Calculated properties

When Ag on In's site in bixbyite In2O3 in Ia-3 (in its lowest form at each charge) is calculated with DFT-HSE06 (remark: not checked against measurements), the ε(0/-) − Ev is 1.93 eV, the pressure coefficient of ε(0/-1) − EV is 19 meV/GPa and the pressure coefficient of EC − ε(0/-1) is 18 meV/GPa. When Na_In in cubic indium phosphide in No. 216 (net spin 0 μB at charge 0 and 1 μB at charge -1) is calculated with DFT-r2SCAN (remark: the spin is unsure; one vibration describes it poorly; one charge would lose its carrier to a band; from an extrapolated curve; such barriers missed their lab check, and real ones can be far lower), the classical hole capture barrier at charge -1 from the configuration coordinate diagram is 0.47 eV.